Calculated properties

ErCoIn5 [P4/mmm]
functional: linear response in r2SCAN
electron-phonon coupling λ in r2SCAN: 0.21

Nb₃Be₂ [P4/mbm]
functional: r2SCAN
magnetic moment: 0.00 μB per atom

CaBi₂O₄ [C2/m], (001) face
functional: r2SCAN+rVV10
surface energy: 0.39 J/m²

Ca₃Mo₂O₇ [Cmc2₁]
functional: HSE06
volume: 12.6 Å³ per atom